According to DFT-r2SCAN, decohesion at a (0001) layer of tantalum atoms substituting for ruthenium in Ru (elemental ruthenium) (P6_3/mmc) (Γ_Ta = 5.26 nm⁻² (1 per 3 primitive 2D cells), cell charge q = 0, cleaved between atomic planes spaced by 2.13 Å) (remark: not checked against measurements) has a rigid ΔW_sep per Ta atom (doped minus pure crystal) of -0.20 eV, a critical cleavage stress σc for rigid separation of 38.1 GPa and a relative shift of the maximum traction from the pure-crystal value of -3.7 %.

At the DFT-r2SCAN level, decohesion at a (111) layer of tantalum atoms substituting for rhodium in Rh (elemental rhodium) (Fm-3m) (Γ_Ta = 4.0 nm⁻² (1 per 4 primitive 2D cells), cell charge q = 0, cleaved between atomic planes spaced by 2.19 Å) (remark: not checked against measurements; r2SCAN probably overstates the clean faces' magnetism) shows a rigid ΔW_sep per Ta atom (doped minus pure crystal) of 0.59 eV, a critical cleavage stress σc for rigid separation of 36.2 GPa and a relative shift of the maximum traction from the pure-crystal value of 4.8 %.